Simulation summary

crystal; space group; functional; result
MnRhPuO₆; C2/c; r²SCAN+U; "site moments (Mn) 3.41 μB; site moments (Rh) -0.11 μB; site moments (Pu) 2.34 μB"
Fr₃MoS₄; Pmmn; r²SCAN+rVV10; site moments (Mo) 0.57 μB
K₃NpO₂F₅; I4₁/amd; r²SCAN; "site moments (Np) 0.80 μB; site moments (O) -0.04 μB"
Rb₃AgF₈; P6₃mc; r²SCAN; site moments (Ag) -0.15 μB
Y₄NiMn₃O₁₂; P1̄; r²SCAN+U; site moments (Ni) 1.66 μB
CrMn2Rh; P4/mmm; r²SCAN; "site moments (Cr) -2.91 μB; site moments (Mn) 3.73 μB; site moments (Rh) 0.65 μB"
NpSeBr₉; P2₁/m; r²SCAN+rVV10; site moments (Np) 2.34 μB
PaUO4; I41/amd; r²SCAN+U; "site moments (Pa) 0.34 μB; site moments (U) 2.17 μB"
Nb6NiGa; Pm-3; r²SCAN; "site moments (Nb) 0.13 μB; site moments (Ni) 0.50 μB"
Ba2PbAmO6; P-1; r²SCAN; site moments (Am) 4.55 μB
Mn₁₄FeGa; Cmmm; r²SCAN; "site moments (Fe) 2.00 μB; site moments (Ga) -0.11 μB"
C₂₆H₂₂MnN₁₂; P1̄; r²SCAN+rVV10; site moments (Mn) 4.17 μB
RbLiHgF₆; P312; r²SCAN; "site moments (Hg) 0.57 μB; site moments (F) 0.24 μB"
CsK₆O₂; P3̄1m; r²SCAN+rVV10; "site moments (Cs) 0.05 μB; site moments (O) 0.03 μB"
Eu₄NiRe₂O₁₂; R3m; r²SCAN+U; site moments (Ni) 1.65 μB
Y₁₂Ni₆Zn; Im3̄; r²SCAN; "site moments (Y) 0.03 μB; site moments (Ni) 0.06 μB"
CrRu₂Zn₂; I4/mmm; r²SCAN; "site moments (Cr) 1.72 μB; site moments (Ru) -0.38 μB"
CuCoAlO4; P4122; r²SCAN+U; site moments (Cu) 0.66 μB
PaPuP₂; R3̄m; r²SCAN; "site moments (Pa) -0.18 μB; site moments (Pu) 4.72 μB; site moments (P) -0.05 μB"
C20H20CuN10O8; P-1; r²SCAN+rVV10; site moments (Cu) 0.70 μB
EuGd4N5; I4/mmm; r²SCAN; site moments (Eu) 6.20 μB
Na₂InNpSe₄; P2/m; r²SCAN+rVV10; site moments (Np) 3.65 μB
SrLaTi2O6; I-42m; r²SCAN+U; site moments (Ti) 0.36 μB
Mn₃GeN; Pm3̄m; r²SCAN; site moments (Ge) -0.04 μB